Simulation summary

Task: estimate the LDA result for molybdenum-site manganese in Mo1 Si2 Zr3 in Pmc2₁, orthorhombic (substituted fraction x = 1/4) (remark: doubtful: it includes the strain energy of another functional's geometry).
Answer: energy of substitution 1.18 eV